Calculated properties

With PBEsol on r2SCAN geometries, we obtain for dissolved Rh in Mo3Si (Pm-3n) (rich limits set by the pure elements or spontaneous vacancies, ignoring other compounds) (remark: the same calculation in r2SCAN missed its lab check; this route is in doubt) a Mo-rich equilibrium activation enthalpy of diffusion via V_Mo, with its most stable site as the zero of energy of 5.29 eV and an activation energy for Mo-vacancy-mediated diffusion at equilibrium under Si-rich conditions, referenced to the most stable site of 4.02 eV.